DFT results

[HSE06] orthorhombic zirconium molybdenum germanide (Zr2MoGe6) (space group C222, #21), neutral Vac_Mo defect, 36 atoms per supercell, pure elements as reference (remark: doubtful: it includes the strain energy of another functional's geometry): formation energy E_f = 2.73 eV
[HSE06] Sr2Ag4Zn3In (space group P-4m2), neutral Zn-on-Ag antisite (site 2 of 3), 30-atom cell, from the pure elements (remark: doubtful: it includes the strain energy of another functional's geometry): formation energy E_f = 0.03 eV
[LDA] orthorhombic intermetallic Sr2Cu2Zn(100) slab (space group Immm, #71), 6.3-Å-thick slab: density of states N(E) averaged over approximately EF ± 0.2 eV = 0.683 states/eV per atom
[MACE-MPA-0 (machine-learned potential)] FeAg4Pd2Cu2 (space group Cm): modulus of rigidity (Hill average) = 37.97 GPa, Hill-averaged Young's modulus = 102.2 GPa, frequency of the highest optical mode at Γ in the computed cell = 203.9 cm-1, mixing enthalpy with respect to Fmmm FePd6Cu2 and Fmmm FeAg6Cu2 = -28.19 meV per atom, Poisson's ratio (Voigt–Reuss–Hill average) = 0.345, longitudinal wave speed cL in a polycrystal = 4.046 km s⁻¹